{"formula": "rock-salt cerium monoxide (001)", "case": "12.3 Å film", "xc": "GAM", "E_surf [J/m^2]": 0.78}
{"formula": "Y2Ni3", "sg": "Cmce", "case": "(110) surface, 8.8 Å film", "xc": "r²SCAN+rVV10", "E_surf [J/m^2]": 1.81}
{"formula": "Ru2IrSi3 (101)", "sg": "P4/mmm", "case": "5.6 Å film", "xc": "DFT (PBEsol)", "E_surf [J/m^2]": 2.14}
{"formula": "CrMo2CN2 (11-20)", "sg": "P-6m2", "case": "8.5 Å film", "xc": "hybrid DFT (HSE06)", "remark": "doubtful: it includes the strain energy of another functional's geometry", "E_surf [J/m^2]": 2.63}
{"formula": "Au3AgSn2", "sg": "Cmcm", "case": "(010) surface, 7.6 Å film", "xc": "DFT (r2SCAN)", "remark": "doubtful: the cells may differ in a second way, such as a distortion that only some of them made, so their differences needn't come from the stated change", "E_surf [J/m^2]": 0.72}
{"formula": "Pd6CuAl2 (100)", "sg": "Fmmm", "case": "8.0 Å film", "xc": "BLYP", "remark": "doubtful: it includes the strain energy of another functional's geometry", "E_surf [J/m^2]": 1.01}
{"formula": "HgSb2 (110)", "sg": "I4_1/amd", "case": "8.2 Å film", "xc": "HSE12s", "remark": "doubtful: it includes the strain energy of another functional's geometry", "E_surf [J/m^2]": -0.03}
{"formula": "Ba2Pd6GaAs (10-10)", "sg": "R-3m", "case": "7.6 Å film", "xc": "DFT (r2SCAN)", "E_surf [J/m^2]": 0.94}
{"formula": "Co2NiCu (100)", "sg": "I-4m2", "case": "7.0 Å film", "xc": "DFT (PBEsol)", "E_surf [J/m^2]": 2.55}
{"formula": "SrAuZn3", "sg": "I4mm", "case": "(100) surface, 6.4 Å film", "xc": "PET-OMat-S (machine-learned potential)", "E_surf [J/m^2]": 0.67}
{"formula": "ScTaO4", "sg": "P21", "case": "(001) surface, 5.1 Å film", "xc": "DFT (r2SCAN)", "E_surf [J/m^2]": 1.92}
{"formula": "IrPt4Pd3 (100)", "sg": "I4/mmm", "case": "5.8 Å film", "xc": "DFT (r2SCAN)", "E_surf [J/m^2]": 2.10}
{"formula": "Sc2Ti2Ge2N", "sg": "I4/mmm", "case": "(100) surface, 10.0 Å film", "xc": "PET-MAD-S 1.6 (machine-learned potential)", "E_surf [J/m^2]": 1.77}
{"formula": "Ga3NPAs (010)", "sg": "Imm2", "case": "3.7 Å film", "xc": "hybrid DFT (HSE06)", "E_surf [J/m^2]": 0.49}
{"formula": "Ra2CaSeO6", "sg": "Fm-3m", "case": "(110) surface, 5.9 Å film", "xc": "DFT (r2SCAN)", "E_surf [J/m^2]": 1.21}
{"formula": "TiRh3 (10-11)", "sg": "P6_3/mmc", "case": "9.5 Å film", "xc": "hybrid DFT (HSE06)", "remark": "doubtful: it includes the strain energy of another functional's geometry", "E_surf [J/m^2]": 2.56}
{"formula": "MnFe2Co3 (010)", "sg": "Cmmm", "case": "6.0 Å film", "xc": "MEAM (force field)", "E_surf [J/m^2]": 2.12}
{"formula": "AgCu2Al (110)", "sg": "P4mm", "case": "6.5 Å film", "xc": "DFT (r2SCAN)", "E_surf [J/m^2]": 1.23}
{"formula": "TiAu2", "sg": "I4/mmm", "case": "(101) surface, 15.8 Å film", "xc": "HISS", "remark": "doubtful: it includes the strain energy of another functional's geometry", "E_surf [J/m^2]": 1.95}
{"formula": "HfTi2Zn3 (101)", "sg": "P4/mmm", "case": "12.0 Å film", "xc": "MS-B86bl", "remark": "doubtful: it includes the strain energy of another functional's geometry", "E_surf [J/m^2]": 2.04}
{"formula": "LiMgPdSn", "sg": "F-43m", "case": "(110) surface, 9.1 Å film", "xc": "DFT (PBEsol)", "E_surf [J/m^2]": 0.94}
{"formula": "CaIr2B2 (010)", "sg": "Fddd", "case": "9.2 Å film", "xc": "SevenNet-0 (machine-learned potential)", "E_surf [J/m^2]": 1.38}
{"formula": "BaPdAs", "sg": "P-6m2", "case": "(11-20) surface, 4.3 Å film", "xc": "DFT (r2SCAN)", "E_surf [J/m^2]": 0.83}
{"formula": "Y2SnC", "sg": "P63/mmc", "case": "(10-10) surface, 15.5 Å film", "xc": "hybrid DFT (HSE06)", "remark": "doubtful: it includes the strain energy of another functional's geometry", "E_surf [J/m^2]": 1.38}
{"formula": "TaIr", "sg": "P4/mmm", "case": "(110) surface, 8.1 Å film", "xc": "mBEEF", "remark": "doubtful: it includes the strain energy of another functional's geometry", "E_surf [J/m^2]": 3.23}
{"formula": "Hf2Mn3Fe", "sg": "P63/mmc", "case": "(10-10) surface, 12.5 Å film", "xc": "PET-OMat-S (machine-learned potential)", "E_surf [J/m^2]": 2.31}
{"formula": "SrAl2H2 (11-20)", "sg": "P-3m1", "case": "13.5 Å film", "xc": "vdW-DF-C09", "remark": "doubtful: it includes the strain energy of another functional's geometry", "E_surf [J/m^2]": 1.36}
{"formula": "CdVO3 (100)", "sg": "Pnma", "case": "21.4 Å film", "xc": "PET-OMat-S (machine-learned potential)", "E_surf [J/m^2]": 0.60}
{"formula": "Ti2VSi3 (010)", "sg": "Amm2", "case": "7.5 Å film", "xc": "BLYP", "remark": "doubtful: it includes the strain energy of another functional's geometry", "E_surf [J/m^2]": 1.44}
{"formula": "Y5Ir4Ni", "sg": "P4/mmm", "case": "(110) surface, 9.4 Å film", "xc": "DFT (r2SCAN)", "E_surf [J/m^2]": 1.39}
{"formula": "Mg2CdZnSe4 (100)", "sg": "I-42m", "case": "14.8 Å film", "xc": "DFT (PBEsol)", "E_surf [J/m^2]": 1.06}
{"formula": "YScCSe (11-20)", "sg": "R3m", "case": "5.4 Å film", "xc": "DFT (PBEsol)", "E_surf [J/m^2]": 1.51}